r2SCAN+rVV10 predicts that Mg₂Al₂Si₆C₇O₃ (P3̄m1) has a bulk modulus K of 202 GPa.

r2SCAN predicts that FeNiBeSi (F4̄3m) has a bulk modulus K of 198 GPa.